DFT results

Compound & Symmetry & System & Functional & Remark & Computed energy gap [eV] \\
\hline
monoclinic Al$_2$Sr$_3$As$_3$P & #5 & - & GLLB-SC & - & 2.60 \\
rhombohedral cesium yttrium sulfide CsYS$_2$ & #166 & in the unit cell of CsLaS$_2$ & DD-RSH-CAM & - & 3.94 \\
orthorhombic Nb$_4$Mo$_3$Pt intermetallic & #47 & - & rev-vdW-DF2 & - & 0.00 \\
orthorhombic YGa intermetallic & #63 & - & optB88-vdW & - & 0.00 \\
rhombohedral MoGeO$_2$ & #166 & -2% [11$\bar{2}$0] uniaxial strain & HSE12s & - & 0.00 \\
monoclinic SnCsF$_2$Br & #8 & -1.5% [010] uniaxial strain & HSE06 & - & 3.78 \\
rhombohedral Ba$_4$N$_2$FI & #166 & - & r2SCAN-L & - & 1.11 \\
InAl3PAs3 & Pmm2 & - & HSE12s & - & 1.89 \\
Li4AgCl5 & R3m & -1% uniaxial strain along [1-100] & HSE06 & - & 4.21 \\
trigonal lanthanum silver zinc arsenide LaAgZnAs$_2$ & #156 & in the unit cell of LaAgZnP$_2$ & HSE12s & - & 0.51 \\
stannite-type HgCu$_2$SiTe$_4$ & - & - & HSE06 & - & 0.86 \\
monoclinic ordered BaSn$_{0.5}$Ge$_{0.5}$ & #5 & - & HSE06 & - & 0.00 \\
tetragonal Nb$_3$CuAg intermetallic & #107 & - & MS1 & - & 0.00 \\
monoclinic cesium potassium gold arsenide CsKAuAs & #11 & under an applied pressure of 2 GPa & LMBJ & - & 1.43 \\
monoclinic Pt$_2$P$_3$N & #4 & - & HSE06 & - & 0.79 \\
orthorhombic SnCu$_2$GeO$_6$ & #25 & - & MS0 & not the ground state & 0.77 \\